r2SCAN meta-GGA run on corundum-type chromia, neutral Cr vacancy, 40-atom supercell, O-rich conditions (remark: doubtful: it includes the strain energy of another functional's geometry) finished: formation energy = -0.09 eV
GGA-PBEsol run on MnB2 (P6/mmm), neutral N interstitial, 24-atom cell, B-rich finished: formation energy = 4.87 eV
MEAM (force field) run on rhodium (Rh) (Fm-3m), neutral Rh vacancy, 27-atom supercell, referenced to the pure elements finished: formation energy = 2.70 eV; vs measured: Rh (Fm-3m): vacancy formation energy = 1.9 eV (from non-linear high-temperature specific heat, modulation calorimetry)
r2SCAN meta-GGA run on SiGe (Pmma), neutral Si interstitial, 32-atom cell, Si-rich (remark: doubtful: it includes the strain energy of another functional's geometry) finished: formation energy = 4.46 eV
GGA-PBEsol run on WAl12 (Im-3), neutral B at an interstitial site, 26-atom supercell, Al-rich conditions (remark: doubtful: it includes the strain energy of another functional's geometry) finished: formation energy = 0.83 eV
GGA-PBEsol run on B1 lead telluride, neutral native Pb interstitial, 32-atom supercell, Te-rich conditions finished: formation energy = 3.40 eV
GGA-PBEsol run on Cd3SSeTe (P3m1), neutral Se vacancy, biaxial ε∥ = -1.5%, (0001) plane in the ordered lattice's basis, cell size 24 atoms, μi at pure-element values finished: formation energy = 2.67 eV
GGA-PBE run on Cd2PI (P3m1), neutral P vacancy, 36-atom supercell, referenced to the pure elements (remark: doubtful) finished: formation energy = 0.68 eV
r2SCAN meta-GGA run on GaAl4Sb5 (Cm), neutral Sb-on-Ga antisite, 50-atom cell, from the pure elements finished: formation energy = 1.97 eV
GGA-PBEsol run on In2AlPAs2 (Cm), neutral Al vacancy, 30-atom supercell, referenced to the pure elements (remark: doubtful) finished: formation energy = 3.91 eV
GGA-PBE run on Ga3Al3As5Sb (P1), neutral Sb on the Al site (site 2 of 3), 24-atom supercell, referenced to the pure elements (remark: doubtful) finished: formation energy = 2.14 eV
GGA-PBE run on ferroelectric LiTaO3 (R3c), neutral Li-on-Ta antisite, 40-atom cell, from the pure elements (remark: doubtful: it includes the strain energy of another functional's geometry) finished: formation energy = 13.57 eV
r²SCAN+D3(BJ)-ATM run on TiO2 (P3121), neutral Ti vacancy, 27-atom cell, O-rich (remark: doubtful: it includes the strain energy of another functional's geometry) finished: formation energy = 5.59 eV
GGA-PBE run on lithium cuprate (Li2CuO2) (Immm), neutral native Li interstitial, 25-atom supercell, referenced to the pure elements finished: formation energy = -0.29 eV
r2SCAN meta-GGA run on γ-tungsten trioxide, neutral O vacancy (site 2 of 6), 32-atom supercell, W-rich conditions (remark: doubtful: the cells may differ in a second way, such as a distortion that only some of them made, so their differences needn't come from the stated change) finished: formation energy = 1.88 eV
GGA-PBEsol run on Hf2ZrTiO8 (I-42m), neutral O vacancy (4-fold site), 24-atom supercell, referenced to the pure elements finished: formation energy = 5.70 eV